Formula; Space group; System; Theory; Remark; Result
Co₂Ir; Fd3̄m; -; PBEsol+SOC; -; magnetization M 1.42 μB/atom
CaRhF6; R-3; -; DFT-r2SCAN; -; maximum spin magnetic moment on a single atom 0.749 Bohr magnetons
O₆Pb₂ReZn; I4/m; -; DFT (LDA); -; magnetization M 0.00 μB/atom
AuInNi₂Sn₄; P3̄m1; -0.5% equibiaxial strain in (112̄0); DFT-HSE06; -; "density of states N(E) averaged over approximately EF ± 0.2 eV 0.352 states/eV per atom; strain energy Es 0.557 meV/atom; average in-plane stress (tensile positive) -0.864 GPa"
Mg3Hg2SeTe4; R3m; +2% biaxial strain in the (0001) plane, other dimensions held; DFT-r2SCAN; -; CBM effective mass 0.08 m0
Cu₃W; Fm3̄m; -; rSCAN; -; "density of states N(E) averaged over approximately EF ± 0.2 eV 0.574 states/eV per atom; average Fermi velocity 3.575 10⁵ m/s"
AsCu₃Te₄; I4̄2m; fixed Cu₃SbTe₄ cell; SOGGA; -; density of states N(E) averaged over approximately EF ± 0.2 eV 0.417 states/eV per atom
Y4LaSb5; I4/m; -; MACE-MPA-0 (machine-learned potential); -; lowest optical phonon frequency at Γ (imaginary shown as negative) 63.09 cm-1
Hg2Be5S7; I-4m2; -; SevenNet-0 (machine-learned potential); -; volume 17.4 Å³ per atom
CoPdSn₆; R3̄; -; DFT-PBEsol; -; "crystal density 7.860 g cm⁻³; average distance from each atom to its closest neighbor 2.505 Å; a-axis length 6.078 Å; unit cell dimension c 17.39 Å; avg. NN distance at the Pd site (6 neighbors) 2.665 Å"
Hf2VS2Se4; P-3m1; -; r2SCAN+D3(BJ); -; "density of states N(E) averaged over approximately EF ± 0.2 eV 0.240 states/eV per atom; degree of spin polarisation around EF 77.30 %; maximum spin magnetic moment on a single atom 1.424 Bohr magnetons"
InGaB2P4; C2; C2 order; DFT-r2SCAN; -; volume 16.7 Å³ per atom
Al₄Co₅Ti₃; Pmm2; -; DFT-r2SCAN; doubtful: it includes the strain energy of another functional's geometry; ΔHf -0.38 eV per atom
sodium zinc arsenate; I4̄; -; DFT-HSE06; -; CBM effective mass 0.44 m0
CHf₂Zn; P6₃/mmc; -; PET-OMat-S (machine-learned potential); -; volume 16.5 Å³ per atom
GaIn₇Se₅Te₃; P3m1; -1.5% equibiaxial strain in (0001); HSE06+D3; -; "theoretical direct band gap 0.845 eV; strain energy Es 3.642 meV/atom; average in-plane stress (tensile positive) -1.191 GPa"